{"formula": "ordered Hf0.5Zr0.5O2", "sg": "Pc", "case": "yttrium-magnesium pair (Y_Hf–Mg_Hf), ferroelectric orthorhombic phase with alternating (001) planes of Hf and Zr, q = -1", "xc": "r2SCAN meta-GGA", "net atomic charge from Bader analysis for one O atom 2.9 Å from the center of the defect [e]": -0.79, "net atomic charge from Bader analysis for one Zr atom 3.0 Å from the center of the defect [e]": 2.65, "mean Bader charge per atom for 2 O atoms lying 3.1 Å from the defect center [e]": -1.36, "net atomic charge from Bader analysis for one O atom 3.7 Å from the center of the defect [e]": -1.33, "net atomic charge from Bader analysis for one O atom 3.8 Å from the center of the defect [e]": -1.38, "mean Bader charge per atom for 2 O atoms lying 3.9 Å from the defect center [e]": -1.35}
{"formula": "dissociation of adsorbed Co(CO)3(NO) into adsorbed Co(CO)2(NO) and CO on the Co/Si-terminated CoSi(100) surface bearing 6.8 Cl atoms per nm²", "case": "supercell area of 1.17 nm²", "xc": "harmonic transition-state theory on optB88-vdW//rev-vdW-DF2", "remark": "the same calculation in rev-vdW-DF2 missed its lab check on clean surfaces' barriers; the surface itself rearranges; the layer rearranges into a higher form than its reference, and a lower one may exist; may be too fast, as any rise to the separated fragments isn't counted", "log10 of the unblocked reaction probability per gas-surface encounter at 300 °C (no blocking by the layer)": -3.1}
{"formula": "(110) surface of tungsten, initially bare, with 28.3 hydrogen atoms added per square nanometer", "case": "recoil ejection of WH from the surface, outward-normal kick to the whole WH group, 10 W-W and 4 W-H bonds to the surface, W 1.73 Å below the highest atom, 0.85 nm² cell, 0 K", "xc": "r2SCAN meta-GGA", "average W-W bond length to the surface before the kick [Å]": 2.95, "mean length of its W-H bonds to the surface before the kick [Å]": 1.87, "pre-kick W-H bond length in the group [Å]": 1.73, "group Bader charge q_Bader before recoil [e]": 0.38, "pre-kick Bader charge of the kicked W [e]": 0.55, "average QTAIM charge of the H atoms directly bonded to it before the impulse [e]": -0.24}
{"formula": "Mg and Sn co-doped wurtzite GaN (8.33% and 8.33% of cation sites, respectively)", "case": "stress-free, one Ga40Mg4Sn4N48 SQS, most favourable unconstrained ferroelectric reversal path identified in a cell of 48 f.u.", "xc": "DFT-LDA", "remark": "not checked against measurements", "ferroelectric switching barrier [meV per formula unit]": 111.3}
{"formula": "amorphous In-Ga-Zn oxide (In:Ga:Zn = 1:3:6)", "case": "Zn atom (bonded to 4 O; 2.50 Å from the defect) at interstitial H (charge +1; as a hydroxyl; nearest metals Zn at 2.4 Å, Zn at 2.4 Å, Zn at 2.5 Å, Ga at 2.6 Å and Zn at 2.6 Å)", "xc": "HSE06 on r2SCAN geometries", "remark": "such values missed their lab check; a learned potential made the glass", "⁶⁷Zn quadrupolar coupling constant C_Q [MHz]": -30.6}
{"formula": "ZrSiO4", "sg": "I41/amd", "case": "F on O's site next to a vacancy of Zr, in its lowest form at each charge", "xc": "HSE06 hybrid DFT", "remark": "not checked against measurements", "V_rel (q = -1, E_F = VBM) [Å³]": 5.7, "relaxation volume at charge -1, Fermi level at the bottom of the conduction band [Å³]": 1.2, "rate of change of the formation energy with equibiaxial tensile strain in (001), charge -1, Fermi level at the top of the valence band [meV/%]": -43, "rate of change of the formation energy with uniaxial-stress tensile strain along [100], q = -1, Fermi energy at the valence band edge, lowest value over orientations [meV/%]": -82, "maximum strain derivative of the defect formation energy over orientations, uniaxial tension along [100], charge state -1, Fermi level at the VBM [meV/%]": 42}
{"formula": "m-HfO2", "case": "lithium-yttrium pair (Li_i–Y_Hf), charge +1, spin 1/2, about C1 symmetry, nucleus: Y with 7 O at 2.16 to 2.35 Å, part of the defect, 2.28 Å from the atom with the most spin", "xc": "PBEsol on HSE06 geometries", "remark": "a lower, rearranged state exists; the isotropic part lacks core polarization", "isotropic hyperfine constant a of yttrium-89 [MHz]": 2.63, "anisotropic ⁸⁹Y hyperfine parameter b (A∥ = a + 2b) [MHz]": -0.14}
{"formula": "antiparallel bilayer PbCl2 (CdI2 structure) in AbC AcB stacking", "case": "stacking listed bottom to top, anions in uppercase", "xc": "rev-vdW-DF2 with spin-orbit coupling", "remark": "not checked against measurements", "difference in mean electrostatic potential at the atomic sites (upper layer minus lower) [mV]": -78.6}
{"formula": "amorphous gallium zinc oxide with an atomic Ga:Zn ratio of 1:5", "case": "Zn atom (bonded to 4 O; 3.11 Å from the defect) at an O vacancy holding one H (charge -1; as H on metal; the missing O was bonded to 4 Zn; nearest metals Zn at 1.6 Å, Zn at 1.8 Å, Zn at 2.1 Å, Zn at 2.3 Å and Zn at 3.1 Å)", "xc": "LAK on r2SCAN geometries", "remark": "such values missed their lab check; a learned potential made the glass; it may ionize in a larger cell; metals trap two of the electrons, and in HSE06 such forms are almost never as stable as charge +1", "⁶⁷Zn quadrupolar coupling constant C_Q [MHz]": 23.1}
{"formula": "rhombohedral LaAlO3", "sg": "R-3c", "case": "tantalum interstitial (Ta_i)", "xc": "r2SCAN meta-GGA", "remark": "the guest may have taken a host atom's site; this charge state isn't settled", "shortest Ta–O separation, defect charge +5 [Å]": 1.89, "shortest Ta–O separation, defect charge +4 [Å]": 1.90}
{"formula": "zinc and silicon co-doped Al0.67Sc0.33N, hexagonal BN-like polymorph with planarity enforced, 8.33% and 8.33% of cation sites respectively", "case": "fully relaxed, single Al24Sc16Si4Zn4N48 SQS", "xc": "r2SCAN meta-GGA", "remark": "not checked against measurements", "energy difference from the wurtzite phase, E − E_wurtzite [meV per formula unit]": 125.1}
{"formula": "wurtzite AlN", "sg": "P63mc", "case": "W on Al's site, net spin 1 μB at charge +2 and 2 μB at charge +1", "xc": "HISS", "remark": "such values missed their lab check", "structural relaxation energy of the q = +2 state from the atomic positions of the q = +1 state [eV]": 0.87, "HR factor, q = +2, starting at the q = +1 geometry": 16, "effective phonon energy ħΩ in charge state +2, along the +2/+1 configuration coordinate [meV]": 47, "structural relaxation energy of the q = +1 state from the atomic positions of the q = +2 state [eV]": 0.87, "HR factor, q = +1, starting at the q = +2 geometry": 16, "effective phonon energy ħΩ in charge state +1, along the +2/+1 configuration coordinate [meV]": 46}
{"formula": "GaN(10-10) with one NH2 on each surface Ga atom and one H on each surface N atom", "case": "S atom (in SH; bonded to H, and to Ga of the surface; accepting 2 H bonds from N, donating an H bond to N) of the adsorbed product of the step NH2* + H2S → SH* + NH3, adsorption density 1.01 nm⁻²", "xc": "r2SCAN+rVV10", "remark": "the product may have lower forms", "length of the S–H bond [Å]": 1.36, "bond length between adsorbate S and surface Ga [Å]": 2.26, "shortest H···acceptor distance among hydrogen bonds accepted from N [Å]": 2.40, "H-bond distance between its own H and the accepting N atom [Å]": 2.02, "z coordinate relative to the highest non-hydrogen atom of the slab without adsorbate [Å]": 0.4}
{"formula": "an O vacancy near the interface of ZrO2/SiO2 on Si(001)", "case": "4.7 Å into the amorphous ZrO2 from interface 3, the second interface of SiO2 with ZrO2, at a site bonded to 3 Zr", "xc": "HISS", "remark": "one site in one model; not converged with the cell's size; the same calculation in HSE06 missed its lab check", "effective correlation energy U (negative for negative-U behavior), charge state 0 [eV]": 0.87}
{"formula": "gaseous C5F10O", "case": "name: perfluoro(3-methyl-2-butanone)", "xc": "G0W0@ωB97X-D3(BJ)//ωB97X-D3(BJ)", "ionisation energy of occupied level 7, counted from the highest, degenerate levels grouped [eV]": 17.0, "ionisation energy of occupied level 8, counted from the highest, degenerate levels grouped [eV]": 17.6, "ionisation energy of occupied level 9, counted from the highest, degenerate levels grouped [eV]": 17.9, "ionisation energy of occupied level 10, counted from the highest, degenerate levels grouped [eV]": 18.3, "ionisation energy of occupied level 11, counted from the highest, degenerate levels grouped [eV]": 19.9}
{"formula": "reaction Al(CH3)2Cl* → Al(CH3)Cl* + CH3* on Al/Ni-terminated NiAl(110) precovered with 2.4 dmap per nm²", "case": "1.64 nm² cell, dmap: 1-dimethylamino-2-propoxide", "xc": "harmonic transition-state theory on rev-vdW-DF2", "remark": "this method missed its lab check on clean surfaces' barriers; the layer has a lower arrangement that the search missed; the barrier may be too high, as the path starts above the reactants' lowest state; the layer rearranges into a higher form than its reference, and a lower one may exist; any barrier to entering the layer is left out; may be too fast, as any rise to the separated fragments isn't counted", "log10 of the unblocked reaction probability per gas-surface encounter at 300 °C (no blocking by the layer)": -3.5}